Ga5AlP3As3 [Cm], -1% uniaxial strain along [100] by GGA-PBEsol -> conduction-band effective mass 0.11 m₀
zirconium silicate [#65] by WC -> conduction-band effective mass 0.57 m₀